Simulation summary

At the a hydrogen-like model (on r²SCAN+rVV10's band mass) level, Zn on Ga's site in CuAu-ordered InGaSb2 (P-4m2) (remark: a hydrogen-like estimate) shows a depth of the defect's deepest level from the nearer band edge of 0.02 eV and a Zn acceptor binding energy measured from the VBM of 0.02 eV.
At the r²SCAN+U level, MgCoGe2O6 (C2/c) shows a volume per atom of 11.0 Å³ per atom.
According to DFT-r2SCAN, the W7Mo24Ge(210) surface (No. 225) has an E_surf of 3.35 J m⁻².
At the RPBE level, Ru4AlGe3 (No. 146) (remark: −0.14 eV on another face) shows an E_ads(N) from RPBE of 0.35 eV.
According to a search for surface states (r²SCAN+rVV10), ordered Mg0.6Zn0.4Te (No. 119) (remark: may differ on a face or cut of like energy) has a surface band gap (semilocal DFT) of 2.33 eV.
At the r²SCAN+rVV10 level, the ordered Ga0.5Al0.5Sb(001) surface (No. 115) shows an E_surf of 0.84 J m⁻².
At the DFT-r2SCAN level, Ra3WN4 (No. 61) shows a volume per atom of 23.3 Å³ per atom.
At the vdW-DF3-opt2 level, monoclinic GaTe (C2/m) shows a vacuum potential step across an isolated monolayer of 0.00 eV.
At the DFT-r2SCAN level, the melilite-type Ba2MgGe2O7(101) surface shows an E_surf of 0.87 J m⁻².
At the r²SCAN+rVV10 level, Ac3InS6 (No. 36) shows a density of 5.63 g cm⁻³, a ΔE vs. competing phases of 17 meV per atom and a cohesive energy per atom of 5.38 eV atom⁻¹.
At the r²SCAN+U level, Ba16Mn7VO32 (No. 12) shows a heat of formation of -2.68 eV atom⁻¹.
At the DFT-r2SCAN level, Tb3GaO6 (No. 36) shows a heat of formation of -3.46 eV atom⁻¹.
According to r²SCAN, against HSE06's band edges, manganese substituting for gallium (Mn_Ga) in Ga7BN8 (No. 8) has an E_C − E_D of 2.23 eV, an acceptor level above the VBM of 2.07 eV and a depth of the defect's deepest level from the nearer band edge of 1.32 eV.
According to r²SCAN+rVV10, HfSn (P213) has a net magnetic moment μ of 0.00 μB/atom.
At the DFT-r2SCAN level, the α-Ta5Si3(102) surface (No. 140) shows an E_surf of 2.69 J m⁻².
According to r²SCAN+U, hexagonal FeInO3 has a heat of formation of -1.81 eV atom⁻¹.
When Na3VO4 (cubic) is measured, the density is 2.722 g/cm³. At the DFT-r2SCAN level, Na3VO4 (No. 31) shows a density of 2.60 g cm⁻³, a ΔE vs. competing phases of -82 meV per atom and a cohesive energy per atom of 4.75 eV atom⁻¹.
At the DFT-r2SCAN level, PrGd7Ga8O24 (No. 8) (remark: 4f moments left out; the magnetic order is undecided) shows a net magnetic moment μ of 0.17 μB/atom.
According to DFT-r2SCAN, NiPd15B8 (No. 8) has a heat of formation of -0.26 eV atom⁻¹.
At the r²SCAN+rVV10 level, the (001) surface of Ca2FeRuSi2 (P-4m2) shows an E_surf of 0.59 J m⁻².
According to r²SCAN, for its lowest face, LiEr3Ir2 (P4/mmm) has a surface energy of 0.58 J m⁻² and a workfunction ϕ of 3.10 eV.
At the HSE06+D3 level, Cd2ZnO3 (No. 44) shows a calculated smallest valence-to-conduction band separation at the same k-point of 1.28 eV, a calculated E_g (with SOC) of 1.27 eV, a density of 6.53 g cm⁻³ and a ΔE vs. competing phases of 83 meV per atom.
At the DFT-r2SCAN level, GeSb4Se7 (P-3m1) shows a r2SCAN high-frequency relative permittivity of 24.36.
According to DFT-HSE06, La8Ga7AlO24 (No. 2) has a calculated E_g of 5.66 eV.